Calculated properties

[DFT-PBEsol] NiPt in R-3m, No. 166, +2.4% [0001] uniaxial strain: atomic volume = 13.2 Å³/atom
[DFT (LDA)] TiGe in R-3m, No. 166 (remark: doubtful: it includes the strain energy of another functional's geometry): E_f = 0.29 eV per atom
[PW91] Nb2Ti2CN3 in Cmmm: DOS near E_F (about ±0.2 eV) = 0.397 states/eV per atom
[DFT-r2SCAN] SnSbBr in P3m1, No. 156 (remark: doubtful): DOS near E_F (about ±0.2 eV) = 0.173 states/eV per atom
[DFT-PBE] TiPt3Si4 in Pm, No. 6, at 1.5 GPa: atomic volume = 15.4 Å³/atom
[DFT-PBE] Rb3AgO2 in R-3c: ρ_calc = 4.183 g/cc, average nearest-neighbour interatomic distance = 2.454 Å, unit cell dimension a = 8.320 Å, unit-cell parameter c = 15.74 Å, average Ag-site bond length (2 nearest neighbors) = 2.038 Å
[DFT-PBEsol] 21R-SiC, -2% (0001) biaxial strain: strain perpendicular to the (0001) plane = 0.442 %
[DFT (LDA)] ZrTi3O8 in P1, No. 1, (001) biaxial strain, ε_∥ = +1%, ε_⊥ = 0: computed minimum direct band gap = 2.579 eV
[PW91] Ta2N in I4_1/amd, No. 141 (remark: doubtful: it includes the strain energy of another functional's geometry): E_f = -0.97 eV per atom; vs experiment: Ta2N (phase not stated): formation enthalpy -0.9359 eV/atom (298 K)
[DFT-PBE] K2TaNbO6 in R3m, No. 160: atomic volume = 13.2 Å³/atom
[DFT-r2SCAN] TaVO4 in Cmmm, No. 65, cell parameters taken from TaNbO4: DOS near E_F (about ±0.2 eV) = 0.302 states/eV per atom, spin polarization P close to the Fermi level = 80.75 %, maximum site-projected spin moment = 1.462 μ_B
[MACE-MPA-0 (machine-learned potential)] SiGe in P3m1, No. 156, +2% (0001) biaxial strain: strain energy per atom = 9.240 meV atom⁻¹, average in-plane stress (tensile positive) = 3.261 GPa